First-principles data

Compound  Symmetry  Case  Functional  Remark  Result
glassy Ga₂O₃  -  Ga atom (bonded to 5 O; to 4 O without the defect; 3.53 Å from the defect) at interstitial H (charge -1; as H on metal; nearest metals Ga at 1.5 Å, Ga at 2.4 Å, Ga at 3.1 Å, Ga at 3.2 Å and Ga at 3.3 Å)  LAK on r2SCAN geometries  such values missed their lab check; a learned potential made the glass; usually not the lowest form at this charge  nuclear quadrupole coupling constant C_Q of ⁷¹Ga -14.5 MHz
4H-SiC (0001) bearing a single OH on each uppermost Si atom  -  ordered monolayer of the silanetriol C6H7F9O3Si (O-H* + R-Si(OH)3 → O-Si(OH)2R* + H2O, R = 1H,1H,2H,2H-perfluorohexyl)  r2SCAN+rVV10 on rev-vdW-DF2 geometries  this kind of calculation missed its lab check; on the hexagonally stacked one of this polytype's two terraces; the silanes aren't cross-linked  surface coverage that minimizes the energy per molecule (out of 2.44, 3.05 and 3.49) 2.44 molecules/nm²
the first transition state in the aqueous cleavage of the Si-N bond of Si(OH)3-NHSi(OH)3 (a cluster model of silicon nitride) by HF with HCl  -  3 further explicit waters, etchant at 1 mol/L, its parts already together, associative path; at this point: Si-F forms and H transfer  ωB97M-V/SMD//B3LYP-D4  -  WBI of the Si–N bond to the leaving group 0.50; IAO charge on the central Si atom 1.90 e; leaving-nitrogen IAO charge -0.97 e; Wiberg index of the developing Si···F bond 0.17
tetragonal (P42/nmc) phase of ZrO₂ doped with Tm on 12.5% of cation sites, with 3.12% of the O sites vacant for charge compensation  -  cell and ions relaxed to zero stress, single Zr₂₈Tm₄O₆₂ SQS cell  HSE06 on r2SCAN+rVV10 geometries  not checked against measurements; 4f levels left out  highest occupied energy level vs. that of the polar Pca2_1 polymorph, aligned on the anions -0.09 eV; CBM position referenced to the CBM of the polar Pca21 phase, using anion alignment 0.35 eV
h-boron nitride  P6₃/mmc, hexagonal  Be_B-Si_B complex, at the measured lattice, charge -1, spin 1/2, about C1 symmetry, nucleus: N with 1 B at 1.40 Å, 1 Be at 1.57 Å and 1 Si at 1.66 Å, 1.66 Å from the atom with the most spin  PBEsol on HSE06 geometries  this charge is never the stable one  isotropic part of the nitrogen-14 hyperfine tensor 10.9 MHz; axial part b of the ¹⁴N hyperfine interaction (A∥ = a_iso + 2b) 4.96 MHz; C_Q(¹⁴N) -1.97 MHz; integrated spin magnetization in the atom's Voronoi volume 0.091 electrons
reaction Hf(N(CH3)2)Cp(NH)* → Hf(N(CH3)2)(Cp)* + NH* on Hf/N-terminated HfN(100)  -  -  RPBE//rev-vdW-DF2  -  forward activation barrier from the adsorbed reactant 2.14 eV
α-cristobalite SiO₂(101) at a hydroxyl coverage of 4.9 nm⁻² (one OH per silanol Si)  -  reaction O-AlEt(OH)* + H2O → O-Al(OH)2* + C2H6 (co-reactant's ligand exchange; following O-H* + AlEt3 → O-AlEt2* + C2H6 and then O-AlEt2* + H2O → O-AlEt(OH)* + C2H6; the grafted Al is bonded to one O and one OH of the surface), 1.63 nm² supercell  HSE06-D3(BJ)//r2SCAN+rVV10  not checked against measurements; includes a rearrangement of the surface  energy change on reactant adsorption (adsorbed minus separated) -1.08 eV
gas-phase ligand exchange TaH3Cp2 + SiH3N(CH3)2 → TaH2(N(CH3)2)Cp2 + SiH4  -  -  transition-state theory with Eckart tunneling on PBE0-D3(BJ)//ωB97X-D3(BJ)  not checked against measurements  log10 k_HPL at 100 °C (k in cm³/molecule/s) -35.6; log10 k_HPL at 200 °C (k in cm³/molecule/s) -31.6; log10 k_HPL at 300 °C (k in cm³/molecule/s) -29.0; log10 k_HPL at 400 °C (k in cm³/molecule/s) -27.1
As at the Σ3 symmetric tilt boundary with (111) boundary plane and [11̄0] tilt axis in fcc Cu  -  Cu substitutional site, 2.1 Å off the boundary plane, 1 solute/0.66 nm²  r²SCAN  this method missed its lab check  segregation energy relative to a substitutional site in bulk Cu (negative = favorable segregation) 0.00 eV
tetragonal (P42/nmc) HfO2 with Ba on 6.25% of the cation sites and Nb on 12.5% of the cation sites  -  stress-free, one quasi-random Hf26Nb4Ba2O64 cell  r2SCAN+rVV10  the tetragonal cell is distorted, and is tetragonal only on average; the cell is held, and may deform if free  effective frequency of the polar lattice vibrations 253 1/cm
hydroxylated monoclinic HfO₂(1̄11) surface bearing 2.3 terminal OH and 2.3 bridging OH per nm²  -  reaction O-H* + ZnMe2 → O-ZnMe* + CH4 (first ligand exchange), 1.31 nm² supercell  transition-state theory on r2SCAN+rVV10  this method missed its lab check on barriers; the reference surface relaxed to a lower form  log10 of the gas-surface reaction rate per available site (s⁻¹) at a reactant partial pressure of 1 Torr and 400 °C 4.6; log10(k/s⁻¹) from the adsorbed state at 100 °C 2.4; log10(k/s⁻¹) from the adsorbed state at 200 °C 4.8; log10(k/s⁻¹) from the adsorbed state at 300 °C 6.3; log10(k/s⁻¹) from the adsorbed state at 400 °C 7.4
step H₂O* + I* → HI* + OH* on Mo(110) with a preadsorbed I coverage of 6.2 nm⁻²  -  surface cell area 1.12 nm²  RPBE//rev-vdW-DF2  not checked against measurements  reaction energy E_rxn, non-interacting separate adsorbates 1.13 eV
rocksalt (RS) AlN supercell with substitutional doping of 2.08 Hf per 100 cations and 2.08 C per 100 anions  -  cell and ions relaxed to zero stress, single Al₄₇HfCN₄₇ SQS cell  r2SCAN+rVV10  -  V per cation 16.67 Å3
amorphous In-Zn oxide (In:Zn = 1:5)  -  O atom (bonded to 4 Zn; 3.27 Å from the defect) at an O vacancy with one H 2.7 Å away (charge -1; as H on metal; the missing O was bonded to 4 Zn; the metals nearest to the vacant site are Zn at 1.6 Å, Zn at 1.7 Å, Zn at 1.7 Å, Zn at 2.8 Å and Zn at 3.1 Å)  r²SCAN  not checked against measurements; a learned potential made the glass; metals trap two of the electrons, and in HSE06 such forms are almost never as stable as charge +1; without the cell's charged background, about 0.2 eV higher per unit of positive charge; with the core hole its sign may differ  O 1s binding energy shift in the initial-state approximation, relative to the O mean in the pristine film 0.09 eV; initial-state O 1s core-level binding energy shift relative to the same atom in the defect-free structure -0.09 eV
gas-phase abstraction Ti(N(CH3)2)2Cl2 + H → Ti(CH3NCH2)(N(CH3)2)Cl2 + H2  -  -  ωB97X-D3(BJ)  -  Hirshfeld charge of Ti in the first product 0.38 e; internuclear distance R(H–H) of the bond created in the second product 0.76 Å; Mayer bond index for the second product's new H-H bond 1.00
ordered Mg₀.₇₅Cd₀.₂₅Te  P4̄3m, cubic  I_Te, ordered alloy, chemical potentials referenced to the elemental phases  r2SCAN+rVV10 with HSE06 band edges  not checked against measurements  defect formation enthalpy with the Fermi energy at midgap 0.14 eV; equilibrium charge state for a mid-gap Fermi level 1 e
AlH2Cp(ads) → AlH₂(ads) + C5H5(ads) on Al/Ru-terminated RuAl (110)  -  -  RPBE//rev-vdW-DF2  an adsorbate's ring lies on the surface, and has nearly left its metal; only an estimate, as no saddle converged; further bonds break past the saddle  forward activation barrier from the adsorbed reactant 0.79 eV
hydrogenated amorphous Si network (H₁₂Si₁₀₈) in which 10% of the atoms are H  -  reaction Si-Si + HCl → Si-Cl + H-Si of one molecule with one Si-Si bond, at one 2.43 Å bond picked for a low product, with the attacked Si bonded to 4 Si, and the leaving Si to 4 Si at angles of 62°, 91° and 119° to the bond, before the molecule comes  r2SCAN+rVV10  a learned potential made the glass  Bader charge on Si at the site of attack -0.12 e; Bader charge on the leaving Si atom -0.11 e
a-Al₂O₃/a-InGaZn₄O₇ stack  -  added N atom (bonded to 3 Al at 1.85 to 1.91 Å and 1 Zn at 2.04 Å; 2.4 Å into the amorphous Al2O3 from the interface) at an O vacancy with 2 N in place of 2 O beside it (charge 0; 1.3 Å into the amorphous Al2O3 from the interface) in a stack  HSE06 ΔSCF  atoms' shifts narrowly missed their lab check; one small model of the interface; includes a wider rearrangement of the stack; atoms move off their sites  core-level N 1s binding energy (on a scale that puts the mean O 1s line of the amorphous Al2O3 at 531 eV, calibrated to one measured line of each element) 395.60 eV
amorphous oxide with a metal composition of In:Ga:Zn = 2:1:3  -  O atom (bonded to 2 In, 1 Ga and 1 Zn; 2.78 Å from the defect) at an O vacancy holding two H (charge +2; as one H on metal and a hydroxyl; the missing O was bonded to 2 In and 2 Zn; nearest metals In at 2.1 Å, In at 2.2 Å, Zn at 2.6 Å, Zn at 3.1 Å and Zn at 3.2 Å)  HSE06 on r2SCAN geometries  such values missed their lab check; a learned potential made the glass  electric quadrupole coupling constant C_Q of the O-17 nucleus -2.57 MHz
fluorinated bixbyite Y₂O₃(111) surface (3.1 bridging F/nm²)  -  Cl atom (bonded to 2 Y of the surface) of reacted SiMe3Cl (split into C3H9Si (on O) and Cl (on Y)), areal coverage of 0.52 per square nanometer  HSE06 ΔSCF on r2SCAN+rVV10 geometries  its lab check passed, but had no case like this; other products may be lower  Cl 2p3/2 core ionization energy (relative to the vacuum level of the surface with no adsorbate, calibrated using one experimental peak) 202.91 eV
wurtzite AlN  P63mc  B on Al's site next to Ga on Al's site, charge 0  r²SCAN  such values missed their lab check  initial-state shift in N 1s core-electron binding energy (ΔCEBE) from its perfect-crystal value, for a single atom 1.0 Å from the defect center 0.61 eV; initial-state shift in N 1s core-electron binding energy (ΔCEBE) from its perfect-crystal value, for a single atom 2.1 Å from the defect center -0.01 eV; average change in nitrogen 1s binding energy from its perfect-crystal value for 2 atoms 2.3 Å from the defect center (initial-state approximation) 0.38 eV; initial-state shift in N 1s core-electron binding energy (ΔCEBE) from its perfect-crystal value, for a single atom 3.0 Å from the defect center 0.28 eV; average change in nitrogen 1s binding energy from its perfect-crystal value for 2 atoms 3.1 Å from the defect center (initial-state approximation) 0.18 eV
amorphous GaZnO_x (Ga/Zn = 1/2)  -  Zn atom (bonded to 4 O; 3.62 Å from the defect) at an O vacancy (charge +2; the missing O was bonded to 4 Zn; nearest metals Zn at 1.9 Å, Zn at 2.1 Å, Zn at 2.4 Å, Zn at 3.0 Å and Zn at 3.3 Å)  LAK on r2SCAN geometries  such values missed their lab check; a learned potential made the glass  ⁶⁷Zn quadrupole coupling C_Q (eQV_zz/h) 16.6 MHz
rutile tin dioxide  -  Sb_Sn-Zn_Sn complex, q = +1, S = 1, approximate C1 symmetry  HSE  -  combined contribution of all oxygen atoms to the net spin magnetisation 2.03 electrons; combined contribution of all antimony atoms to the net spin magnetisation 0.00 electrons; combined contribution of all tin atoms to the net spin magnetisation -0.03 electrons; combined contribution of all zinc atoms to the net spin magnetisation 0.00 electrons
alpha-Al2O3  R-3c  C on O's site next to interstitial H, net spin 1 μB at charge 0 and 0 μB at charge -1  DD-r2SCAN  -  E(-1/0) - E_VBM 4.80 eV; E_CBM - E(-1/0) 5.35 eV
zincblende gallium phosphide  -  Ir_Ga, spin-polarized, total moment 1 μB at charge state +1 and 0 μB at charge state 0  HSE06 + one-dimensional multiphonon theory  the spin is unsure; such values missed their lab check badly, and real capture can be far faster  hole-capture cross section of the 0 charge state at 300 K, direct multiphonon process 8.9e-17 cm²; hole-capture cross section of the 0 charge state at 150 K, direct multiphonon process 9.2e-18 cm²; hole-capture cross section of the 0 charge state at 450 K, direct multiphonon process 3e-16 cm²; nonradiative hole capture coefficient at 300 K, direct multiphonon emission, for a centre initially in charge state 0 1.3e-09 cm³/s; E_a of the hole-capture cross-section σ_p(T) around 300 K (initial charge state q = 0) 0.08 eV
ditungsten nitride (W₂N)  I4₁/amd, tetragonal  Mn hopping between interstitial positions  optB86b-vdW on r2SCAN geometries  not checked against measurements; the host's order may not be its lowest  3D migration barrier 1.04 eV; dissolution energy of Mn at the rate-limiting saddle point (reference: bulk manganese) 5.48 eV
bixbyite indium oxide  Ia3̄, cubic  P_O, charge +2, spin 1/2, about C1 symmetry, nucleus: O with 4 In at 2.13 to 2.24 Å, 3.55 Å from the atom with the most spin  r2SCAN on HSE06 geometries  this charge is never the stable one  ¹⁷O quadrupole coupling constant 1.54 MHz; integrated spin magnetization in the atom's Voronoi volume 0.036 electrons
amorphous oxide with a metal composition of In:Ga:Zn = 4:2:3  -  O atom (bonded to 2 In and 1 Zn; 3.16 Å from the defect) at an O vacancy (charge +2; the missing O was bonded to 1 In, 1 Ga and 1 Zn; nearest metals In at 2.3 Å, Zn at 2.7 Å, Zn at 2.7 Å, Ga at 3.2 Å and Ga at 3.4 Å)  r²SCAN  such values missed their lab check; a learned potential made the glass; includes a lasting rearrangement of the glass  electric quadrupole coupling constant C_Q of the O-17 nucleus -3.21 MHz; asymmetry parameter of the nuclear quadrupole interaction 0.71
the gas-phase dissociative ionization e⁻ + CoCl2(SMe2) → CoCl(SMe2)⁺ + Cl + 2 e⁻  -  -  CCSD(T)//ωB97X-D3(BJ)  not checked against measurements  thermochemical onset at 0 K 10.96 eV
initially clean Rh(100) after adsorption of 10.5 N atoms per nm²  -  reaction N(g) → N(surface), 1.15 nm² surface cell  rev-vdW-DF2//r2SCAN+rVV10  r2SCAN+rVV10 missed its lab check; a rebuilt layer, which a real surface needn't reach; r2SCAN+rVV10's magnetism here may be an artefact  cumulative average reaction energy up to this coverage, starting from zero -5.23 eV
cyclo[CH2CH2CH2CH2CH2CH2CH2CH] adsorbed on Ir(100)  -  -  optB88-vdW//rev-vdW-DF2  the same calculation in rev-vdW-DF2 missed its lab check  E_f (vs. CH₄(g), H₂(g)) 4.87 eV